Compound; Case; Functional; Remark; log10 of the uptake rate ratio of W(110) to SiO2 at 250 °C; log10 of the uptake rate ratio of W(110) to SiO2 at 350 °C
pristine W(110) compared to a-SiO2 with a surface OH density of 4.1 per nm²; "initial uptake of trichloro(cyclopentadienyl)hafnium after the inhibitor bis(dimethylamino)dimethylsilane (100 Pa; a full layer wherever it stays), precursor at 10 Pa"; transition-state theory on r²SCAN+rVV10 (no better than guessing on published processes); "this method missed its lab check on sticking probabilities; first steps on ideal surfaces, not a film's selectivity; one patch of a glass that a learned potential made; the slab has a lower form; this approach missed its lab check on selectivity; uptake on SiO2 may be too high; uptake on W(110) may be too high"; -4.7; -3.8